Calculated properties

According to PET-MAD-S 1.6 (machine-learned potential), monoclinic Sn8SSe3Te4 [#12] has an E_form of -0.3 eV/atom. At the PBE level, monoclinic IrPt3GeSi3 [#6] shows an E_form of -0.6 eV/atom.